Calculated properties

crystal  space group  theory  remark  formation energy per atom [eV per atom]
cubic CmPt$_{2}$  Fd-3m  optB86b-vdW  doubtful: it includes the strain energy of another functional's geometry  -1.05
rhombohedral NaPS$_{2}$  R3m  RPA@r2SCAN  -  -0.48
rhombohedral AlBaCu$_{2}$  R-3m  AM05  -  -0.16
tetragonal ordered Hf$_{0.5}$Zr$_{0.5}$Mo  P4/mmm  PET-OMAD-S (machine-learned potential)  -  0.04
tetragonal NbW$_{7}$  P4/mmm  PET-OMAD-S (machine-learned potential)  -  -0.02
Nb3IrPt2  P4/mmm  PBEsol  -  -0.64
CaInAsO  P63mc  LDA  doubtful: it includes the strain energy of another functional's geometry  -1.58
tetragonal PbSSeSn$_{2}$Te  I4mm  r2SCAN  -  -0.42
orthorhombic Ge$_{4}$Ir$_{4}$LaSr  Cmmm  vdW-DF-C09  -  -0.68
rhombohedral BeCdSSe  R3m  PBEsol  -  -0.60
Rb3AlGa2O6  C2/m  r2SCAN  -  -1.99
orthorhombic AgHg$_{3}$  Cmmm  PET-OMat-S (machine-learned potential)  -  0.09
monoclinic ordered PbSn$_{2}$Te$_{1.5}$Se$_{1.5}$  C2/m  r2SCAN+rVV10  doubtful: it includes the strain energy of another functional's geometry  -0.42
hexagonal Ru$_{6}$TaW  P-6m2  HSE06  -  -0.16
Ca2Si3  Immm  MACE-MPA-0 (machine-learned potential)  -  -0.37
tetragonal PtTi$_{2}$  I4/mmm  LDA  -  -0.73
cubic CaIn$_{3}$  Pm-3m  HSE06  -  -0.34
orthorhombic Ba$_{2}$Ge$_{6}$PdPt  Amm2  r2SCAN  -  -0.63
tetragonal CLu$_{4}$NO$_{2}$  I4/mmm  MACE-MPA-0 (machine-learned potential)  -  -2.22
Mg3BeS4  R-3m  r2SCAN  -  -1.38
trigonal ordered Ga$_{0.875}$Al$_{0.125}$S  P3m1  LDA  doubtful: it includes the strain energy of another functional's geometry  -0.76
orthorhombic ordered SrSe$_{0.25}$Te$_{0.25}$S$_{0.5}$  Cmmm  LDA+SOC  -  -2.08
monoclinic As$_{3}$AuO$_{8}$  C2/m  AM05  doubtful: it relaxed to a cell whose proportions differ from the given one's by over 8%  -0.73
elpasolite Cl$_{6}$Cs$_{2}$KSc  -  HSE06  doubtful: it includes the strain energy of another functional's geometry  -2.25